Computed values

Formula, Space group, System, Method, Volume per atom [Å³ per atom]
Mg2Sc6H11, "R3m, #160", spin polarization neglected, r2SCAN meta-GGA, 11.1